First-principles data

r2SCAN+rVV10 with HSE06 band edges gives I-42d MgGeP2(001) on Pm-3m KZnF3(100) a hole barrier from MgGeP2 into KZnF3 of 3.27 eV and an electron barrier from KZnF3 into MgGeP2 of -1.03 eV.
r2SCAN+rVV10 predicts that P42/ncm AuBr(001) on I-42d CuInSe2(110) has a work per unit area to separate the interface into two free surfaces of 0.174 J/m², a shortest nearest-neighbour distance across the interface of 3.35 Å and an interface dipole potential of -0.0585 eV.
r2SCAN+rVV10 gives Cu3Au-type VIr3 (110) on top of orthorhombic perovskite lanthanum chromite (001) a shortest nearest-neighbour distance across the interface of 1.78 Å and an interface dipole potential of -0.137 eV.
r2SCAN+rVV10 with HSE06 band edges gives Cu(001) on YTaO4(−111) (M′-fergusonite structure) a Schottky barrier Φn of 1.57 eV.
r2SCAN+rVV10 with HSE06 band edges predicts that tetragonal strontium tungstate (001) covered by orthorhombic cobalt sulfarsenide (010) has a hole barrier from CoAsS into SrWO4 of 3.10 eV and an electron barrier from SrWO4 into CoAsS of -1.07 eV.
r2SCAN+rVV10 gives cubic lanthanum monoselenide (100) on top of hexagonal silicon nitride (10-10) a shortest nearest-neighbour distance across the interface of 2.34 Å and an interface dipole potential of -2.45 eV.
r2SCAN+rVV10 with HSE06 band edges predicts that a hexagonal Ti2AlC (0001) contact on cubic ScAuSn (110) (remark: this method failed a lab check: a barrier's change between two metals on one substrate) has a Schottky barrier Φn of 0.241 eV and a Schottky barrier Φp of -0.0860 eV.
r2SCAN+rVV10 predicts that cubic zinc telluride (110) on top of tetragonal cadmium tin arsenide (110) has a work per unit area to separate the interface into two free surfaces of 1.07 J/m², a shortest nearest-neighbour distance across the interface of 2.39 Å and an interface dipole potential of 0.0326 eV.
r2SCAN+rVV10 gives cubic Ni3Ge (111) on top of hexagonal tungsten diselenide (0001) (remark: this method failed a lab check: work of separation) a work per unit area to separate the interface into two free surfaces of 0.761 J/m².
r2SCAN+rVV10 predicts that Im-3m Li(100) on Pm-3m PrMg(100) has a work per unit area to separate the interface into two free surfaces of 1.12 J/m², a shortest nearest-neighbour distance across the interface of 2.69 Å and a contact potential difference Φ(Li) − Φ(PrMg) of -0.457 eV.
a dielectric-dependent hybrid+SOC predicts that Ba0.5Pb0.5ZrO3/Ba0.5Sr0.5ZrO3, strained to PbZrO3 (001) (remark: this method failed a lab check: barrier for electrons) has an electron barrier from Ba0.5Pb0.5ZrO3 into Ba0.5Sr0.5ZrO3 of 0.325 eV.
r2SCAN+rVV10 gives Fm-3m Ca(111) on Im-3m W(110), fit 3 a work per unit area to separate the interface into two free surfaces of 2.37 J/m², a shortest nearest-neighbour distance across the interface of 2.88 Å and a contact potential difference Φ(Ca) − Φ(W) of -1.84 eV.
r2SCAN+rVV10 with HSE06 band edges predicts that a tin monoxide/arsenene van der Waals heterostructure has an electron barrier from arsenene into SnO of 1.34 eV.
DFT-r2SCAN predicts that the (221) face of Al1 Cu4 (P213) has a surface energy γ of 1.70 J/m².
r2SCAN+rVV10 gives face-centered cubic aluminum (111) on top of hexagonal zinc sulfide (0001)A [4H polytype] a shortest nearest-neighbour distance across the interface of 2.28 Å and an interface dipole potential of -0.809 eV.
DFT-r2SCAN gives Bi3Ni on amorphous ZrO2 (remark: a learned potential made the glass) a work function of the separated electrode of 4.03 eV and an unrelaxed work of adhesion of 0.147 J/m².
r2SCAN+rVV10 gives orthorhombic indium(I) iodide (111) on top of monoclinic copper germanium selenide (010) a work per unit area to separate the interface into two free surfaces of 0.476 J/m², a shortest nearest-neighbour distance across the interface of 2.74 Å and an interface dipole potential of -0.291 eV.
r2SCAN+rVV10 with HSE06 band edges predicts that Fm-3m Li2O(111) on I41/amd BaCu2O2(100) has a hole barrier from Li2O into BaCu2O2 of -1.38 eV and an electron barrier from BaCu2O2 into Li2O of 2.70 eV.
DFT-r2SCAN gives C1 Hf2 N1 (R-3m) a K0 of 264 GPa.
r2SCAN+rVV10 predicts that tetragonal Ba2TiSi2O8 (100) on top of hexagonal beryllium oxide (10-10) has a work per unit area to separate the interface into two free surfaces of 0.981 J/m², a shortest nearest-neighbour distance across the interface of 1.58 Å and an interface dipole potential of -1.32 eV.
r2SCAN+rVV10 predicts that marcasite-type osmium diantimonide (110) on top of cubic gallium nitride (110) has a work per unit area to separate the interface into two free surfaces of 1.72 J/m², a shortest nearest-neighbour distance across the interface of 2.12 Å and an interface dipole potential of -0.375 eV.
r2SCAN+rVV10 predicts that tetragonal manganese(II) fluoride (101) on top of tetragonal nickel fluoride (100) has a work per unit area to separate the interface into two free surfaces of 1.57 J/m², a shortest nearest-neighbour distance across the interface of 2.00 Å and an interface dipole potential of -1.28 eV.
r2SCAN+rVV10 with HSE06 band edges gives tetragonal magnesium fluoride (100) covered by orthorhombic calcium titanate (100), fit 2 a hole barrier from CaTiO3 into MgF2 of 2.20 eV and an electron barrier from MgF2 into CaTiO3 of -3.51 eV.
r2SCAN+rVV10 with HSE06 band edges gives P21/c Bi2O3(010) on Cmcm BaZnOS(110) a hole barrier from Bi2O3 into BaZnOS of -0.541 eV and an electron barrier from BaZnOS into Bi2O3 of -0.859 eV.